Computed values

| Compound | Space group | Theory | Result | experimental value |
|---|---|---|---|---|
| Ca$_3$N$_2$ | C2/m | r2SCAN | density ρ 2.67 g/cm3; energy relative to competing phases 59 meV atom⁻¹; E$_{coh}$ 4.06 eV atom⁻¹ | Ca3N2 (Ia-3): density = 2.63 g/cm³ (288 to 298 K) |
| Cu$_2$HgSiTe$_2$S$_2$ | C2 | HSE06 | theoretical band gap 1.01 eV | - |